Simulation summary

YCu₃Sc₂S₆ (R3, rhombohedral) / r²SCAN / formation enthalpy -1.52 eV atom⁻¹
SrCaMn₂Bi₂H₂ (P4mm, tetragonal) / HSE / formation enthalpy -0.58 eV atom⁻¹
TiP₂O₇ (P4bm, tetragonal) / r²SCAN+rVV10 / formation enthalpy -2.59 eV atom⁻¹
K₃Zn₇TlSn₆Sb₁₀ (R3c, rhombohedral) / HSE / formation enthalpy -0.19 eV atom⁻¹
PbPoS₃ (R3c, rhombohedral) / r²SCAN+rVV10 / formation enthalpy -0.24 eV atom⁻¹
LiSbP₂S₆ (R3, rhombohedral) / r²SCAN / formation enthalpy -0.52 eV atom⁻¹
Na₅Sr₆Mg₇ (P3̄m1, trigonal) / r²SCAN / formation enthalpy -0.03 eV atom⁻¹
ScV₅C₆ (C2/m, monoclinic) / r²SCAN / formation enthalpy -0.53 eV atom⁻¹